First-principles data

DFT (PBEsol) gives tetragonal MnAu5Al in P4/mmm, tetragonal (remark: doubtful) a magnetocrystalline anisotropy (positive for an easy axis) of -0.149 meV/atom and a magnetocrystalline anisotropy per volume (positive for an easy axis) of -1.392 MJ/m³.
rVV10 predicts that a two-dimensional structure of trigonal MnTe2 (manganese ditelluride) in P-3m1, trigonal (1-layer slab) (remark: doubtful) has a magnetocrystalline anisotropy (positive for an easy axis) of 0.205 meV/atom.
DFT (PBEsol) predicts that the (001) face of tetragonal Pt2Ni in I4/mmm, tetragonal (t_film = 11.0 Å) (remark: doubtful) has a magnetocrystalline anisotropy (positive for an easy axis) of -0.104 meV/atom and a magnetocrystalline anisotropy per area of the film (positive for an easy axis) of -1.350 mJ/m².
rVV10 gives a sheet of CrI3 in R-3 (1 layer) (remark: doubtful) a magnetocrystalline anisotropy (positive for an easy axis) of 0.143 meV/atom.